NaYO2 in C2/c / r2SCAN meta-GGA / static permittivity that screens a point charge 14.6